crystal	space group	system	theory	remark	result
(10-10)-oriented MoSiTi surface	#189	17.8 Å thick	DFT-r2SCAN	-	mean nearest-neighbour distance 2.527 Å; film thickness measured between the outermost atomic centers 16.22 Å; min. internuclear distance 2.428 Å
BiClO₃Se	#19	Se-site Al, 1 in every 4 substituted	DFT-r2SCAN	-	total spin moment ms of the cell 1 μB; maximum local spin moment 0.259 μB
(110)-oriented FeN₄ surface	#2	7.1 Å thick	DFT-HSE06	-	total magnetic moment per atom 0.3 μB per atom
YRuO3	Pnma	(100) surface, 8.7 Å film	vdW-DF-C09	-	total magnetic moment per atom 0.0 μB per atom
AgBiSr₂	#225	-	MACE-MPA-0 (machine-learned potential)	-	wavenumber of the lowest-lying optical phonon at the Brillouin zone centre (negative if imaginary) 59.76 cm-1
Ti2CuAl	P3m1	Zn substituting for Al (next to 6 Al, 3 Cu and 3 Ti), 1 in 8	BEEF-vdW	-	near-Fermi-level density of states (DOS, window half-width ≈ 0.4 eV) 0.928 states/eV per atom
In2BiTe	Cmcm	(110) surface, 9.1 Å film	PET-OMat-S (machine-learned potential)	-	surface energy 0.2 J/m^2
AlMoNi₂	#123	-	N12	-	near-Fermi-level density of states (DOS, window half-width ≈ 0.4 eV) 0.759 states/eV per atom
BNi	#15	B-site Al, 1 in every 16 substituted	MACE-MPA-0 (machine-learned potential)	-	substitutional energy 1.4 eV
In₃SSe₂	#156	Se-site P (site 1 of 4), 1 in every 12 substituted	HSE06+D3(BJ)	-	calculated largest eigenvalue gap in the neighborhood of the Fermi level 0.765 eV; calculated energy of the lowest unoccupied state relative to the highest occupied state 0.103 eV; total spin moment ms of the cell 1 μB; maximum local spin moment 0.323 μB
YRuCu	C2/m	Ti substituting for Y, 1 in 12	BEEF-vdW	-	near-Fermi-level density of states (DOS, window half-width ≈ 0.4 eV) 0.731 states/eV per atom
In₂OSc₆	#225	neutral In self-interstitial, 36-atom cell, chemical potentials of the pure elements	SevenNet-l3i5 (machine-learned potential)	-	defect formation energy 2.2 eV
(110)-oriented NiRuSc₂ surface	#225	8.9 Å thick	HISS	-	near-Fermi-level density of states (DOS, window half-width ≈ 0.2 eV) 0.486 states/eV per atom
In7GaSe8	R3m	sheet, 1 layer	rMS-RPBEl	doubtful: it includes the strain energy of another functional's geometry	ΔHf -0.5 eV/atom
ClMnS₂Sb	#62	-	DFT-HSE06	not the ground state	volume per atom 23 Å³ per atom
GeSb₂Te₄	#160	Ge-site vanadium, 1 in every 4 substituted	DFT (LDA)	-	total spin moment ms of the cell 2.999 μB; maximum local spin moment 2.758 μB